Computed values

MACE-MPA-0 (machine-learned potential) predicts that ScZrSi4 (F-43m) has a formation energy of -0.3 eV/atom.
r²SCAN+D3(BJ)-ATM+SOC gives Ta3Nb (Cmcm) a formation energy of 0.0 eV/atom.
PET-OMat-S (machine-learned potential) predicts that FeCo4 (R-3m) has a formation energy of 0.0 eV/atom.
r2SCAN gives Fr2Na3I2Br3 (C2/m) a formation energy of -1.8 eV/atom.
optB88-vdW gives NbSi (Pnma) (remark: doubtful: it includes the strain energy of another functional's geometry) a formation energy of -0.4 eV/atom.
r2SCAN predicts that MgAg2Sn (P4/mmm) has a formation energy of -0.1 eV/atom.
LDA gives BaAg2F8 (I422) (remark: doubtful: it includes the strain energy of another functional's geometry) a formation energy of -2.0 eV/atom.
MACE-MPA-0 (machine-learned potential) predicts that SnSi3CGe3 (R3m) has a formation energy of 0.2 eV/atom.
r²SCAN+D4 gives Cd4ZnTe5 (Imm2) (remark: doubtful: it includes the strain energy of another functional's geometry) a formation energy of -0.5 eV/atom.
PBEsol gives Zn2GeO4 (Imma) a formation energy of -1.6 eV/atom.
PBEsol predicts that Cd3HgSe3Te (Cm) has a formation energy of -0.4 eV/atom.
optB86b-vdW predicts that Zr2SnC MAX phase (P63/mmc) has a formation energy of -0.9 eV/atom.